Computed values

At the r²SCAN level, an additional Cl atom in a-Ru72B28 (single model cell, deepest site, distances to Ru of 2.30, 2.30, 2.32, 2.33, 2.49, 2.85 Å, excluding zero-point vibrations) (remark: not checked against measurements; a most stable site has a host atom moved to another place, and a lower one may have been missed; a learned potential made the glass) shows a solution energy Es per dissolved atom at the energetically preferred site, from Cl2 gas of 2.09 eV.
At the harmonic transition-state theory on RPBE//rev-vdW-DF2 level, the reaction CH3CH2CHC* → CH3CHCHC* + H* on Pt(111) shows a log10 kf(200 °C) in s⁻¹ of 5.8, a log10 kf(300 °C) in s⁻¹ of 7.2, a log10 kf(400 °C) in s⁻¹ of 8.1 and a log10 kb (s⁻¹ per site, unit coverages) at 300 °C of 9.4.
According to r²SCAN, an O atom (of a hydroxyl; neighbours In at 2.10 Å (which has 5 O), In at 2.23 Å (6 O); H at 0.969 Å; 0.97 Å from the defect) at interstitial H (charge -1; as a hydroxyl; nearest metals In at 2.5 Å, In at 2.6 Å, In at 2.6 Å, Ga at 2.7 Å and Zn at 3.0 Å) in amorphous multicomponent oxide with In, Ga and Zn cations in a mole ratio of 5:1:3 (remark: not checked against measurements; a learned potential made the glass; it may ionize in a larger cell; metals trap two of the electrons, and in HSE06 such forms are almost never as stable as charge +1; without the cell's charged background, about 0.2 eV higher per unit of positive charge; with the core hole its sign may differ) has an O 1s XPS binding energy shift (initial-state approximation) referenced to the mean of all O sites in the defect-free film of 1.15 eV and a ΔEB(O 1s, initial state) with respect to the same site in the defect-free cell of 1.55 eV.
At the r2SCAN+rVV10//rev-vdW-DF2 level, a CN adlayer on the Al/Cu-terminated (101) surface of θ-CuAl2 (lateral cell area: 1.41 nm²) (remark: not checked against measurements; the surface itself rearranges; at best metastable in rev-vdW-DF2) shows an adlayer energy of formation normalized per adsorbate, 5.7 adsorbates per nm², reference gases CH4, NH3 and H2 of 2.55 eV.
According to ωB97M-V//ωB97X-D3(BJ), gaseous TaO(OH) (name: hydroxooxotantalum) (remark: not checked against measurements; spin-contaminated; lacks much of the ion's spin-orbit lowering) has an adiabatic electron affinity EA_ad of 1.20 eV.
At the HSE level, germanium-site manganese in rutile GeO2 (space group P4_2/mnm, no. 136) (charge 0, spin 3/2, about D2h symmetry, nucleus: Ge with 6 O at 1.87 to 1.91 Å, 2.87 Å from the atom with the most spin, mean of 2 alike) (remark: the isotropic part lacks core polarization) shows an isotropic component of the germanium-73 hyperfine tensor of -5.54 MHz and a b(⁷³Ge) (hyperfine tensor with A∥ = a + 2b) of -0.25 MHz.
According to r²SCAN, a regular arsenic-arsenic bond near the interface of Al2O3 with the arsenic-terminated (001) face of GaAs (1.5 Å into the GaAs from interface 2, the lower As-terminated (001) face of GaAs against Al2O3, total charge +1, reaction: among the atoms of As-H-As, a step that breaks As-H, As-As and O-Al and forms As-As, As-Al and O-H) (remark: one path at one site in one model; a more direct path may be much lower; an end point may not be fully relaxed; more than one step, with one saddle converged; not checked against measurements) has a forward barrier height of 2.41 eV.
At the r²SCAN level, an O atom (bonded to 1 In and 3 Zn; 3.80 Å from the defect) at an O vacancy (charge 0; the missing O was bonded to 2 In and 2 Zn; nearest metals In at 1.7 Å, Zn at 1.9 Å, Zn at 2.1 Å, In at 2.9 Å and Zn at 3.2 Å) in amorphous indium zinc oxide with an atomic In:Zn ratio of 1:5 (remark: such values missed their lab check; a learned potential made the glass; it may ionize in a larger cell) shows a ¹⁷O NMR quadrupolar coupling parameter C_Q of 2.62 MHz and an asymmetry ηQ of the quadrupole coupling tensor of 0.75.
At the GGA-PBEsol level, the band of the Mo-O stretch of O bonded to Mo and Si (mixed with the Si-O stretch of O bonded to Mo and Si; one mode per cell) at the reacting site before the step O-MoCl4* + H2S → O-MoCl3(SH)* + HCl (earlier: MoCl5 binds at O-H and loses Cl as HCl) on α-cristobalite SiO2(101) with 4.9 single silanols per nm² (1.6 nm² cell) (remark: such values missed their lab check in r2SCAN+rVV10) shows a harmonic vibrational wavenumber ν̃ of 950 cm⁻¹.
According to LAK ΔSCF on r2SCAN geometries, an In atom (with a share of the trapped electrons; neighbours O at 2.08, 2.16 and 2.55 Å; nearest metal Zn at 2.50 Å; 3.32 Å from the defect) at an O vacancy holding one H (charge -1; as H on metal; the missing O was bonded to 3 In and 1 Zn; nearest metals Zn at 1.7 Å, In at 1.9 Å, In at 2.7 Å, Zn at 3.1 Å and In at 3.2 Å) in amorphous multicomponent oxide with In, Ga and Zn cations in a mole ratio of 5:1:6 (remark: not checked against measurements; a learned potential made the glass; metals trap two of the electrons, and in HSE06 such forms are almost never as stable as charge +1; without the cell's charged background, about 0.2 eV higher per unit of positive charge) has a core-electron binding energy shift ΔCEBE of In 3d from the In mean in the defect-free film of -0.01 eV.
At the TASK on r2SCAN geometries level, hexagonal wurtzite-phase CdSe, space group P6₃mc (No. 186), with I on 6.25% of the Se sites (1.1×10^21 cm^-3) (periodic impurity array (q = 0), undoped r2SCAN+rVV10 latt. params., w/o SOC) (remark: not checked against measurements) shows a folding-corrected band slope dE/dk at the Fermi surface relative to the undoped band's of 1, a spectral weight of the unfolded band at the Fermi surface of 94 %, an I contribution to the band at the Fermi level of 2.1 % and a replaced-atom character of the undoped band at the Fermi surface of 3.0 %.
At the r²SCAN level, an H atom (neighbours Ga at 1.59 Å (which has 4 O), Zn at 2.00 Å (2 O); nearest O at 2.38 and 2.50 Å) at an O vacancy holding one H (charge -1; as H on metal; the missing O was bonded to 1 In, 1 Ga and 1 Zn; nearest metals Zn at 1.5 Å, Ga at 1.8 Å, In at 2.0 Å, Ga at 2.7 Å and Zn at 3.5 Å) in amorphous In-Ga-Zn oxide (In:Ga:Zn = 2:1:1) (remark: such values missed their lab check, which had only other elements; a learned potential made the glass; the structure isn't a minimum in HSE06; it may ionize in a larger cell; metals trap two of the electrons, and in HSE06 such forms are almost never as stable as charge +1) shows a ²H quadrupolar coupling constant (C_Q) of 0.077 MHz and an asymmetry ηQ of the quadrupole coupling tensor of 0.02.
At the r2SCAN+rVV10//rev-vdW-DF2 level, the elementary step SiH3CH3* → CH3* + SiH3* over Co/Si-terminated CoSi(100) at an iPr-dad precoverage of 0.6 per nm² (1.56 nm² cell, iPr-dad: 1,4-diisopropyl-1,4-diazabutadiene) (remark: the same calculation in rev-vdW-DF2 missed its lab check on clean surfaces' barriers; the energy of spin polarization is rev-vdW-DF2's; an adsorbed state may be short-lived; it may split as it lands; the barrier may be too high, as the path starts above the reactants' lowest state; the slab's lower magnetic state isn't used) shows a barrier height from the adsorbed reactant to the transition state of 1.42 eV.
According to r2SCAN on r2SCAN+rVV10 geometries, intact adsorbed XeF2 on clean (10-10)-oriented GaN surface (areal coverage of 1.01 per square nanometer) (remark: at best metastable, as a reacted form is lower) has a ΔE_vac relative to the adsorbate-free surface of -0.20 eV.
According to RPBE on r2SCAN geometries, Li migration by the vacancy mechanism in Ni3Si (space group Pm-3m) (on Ni's site, paired with a vacancy of Ni) (remark: not checked against measurements; an upper bound; activation energies built on it missed their lab check) has an Em (3D) of 0.85 eV and a peak energy of the highest impurity–vacancy exchange step, measured from the most strongly bound impurity–vacancy pair of 0.41 eV.
At the ωB97M-V/SMD//B3LYP-D4 level, the intermediate in the aqueous oxidation of the Si-H bond of Si(SiH3)2F-H (a cluster model of silicon) by H2O2 with HCl (3 further explicit waters, etchant at 1 mol/L, its parts already together, multistep oxidation; at this point: adduct) shows a Si-H WBO (bond to leaving group) of 0.89, an IAO partial charge of the central Si of 0.75 e, an intrinsic atomic orbital (IAO) charge of the departing hydrogen of -0.17 e and a Wiberg bond index of the newly formed Si–O bond of 0.38.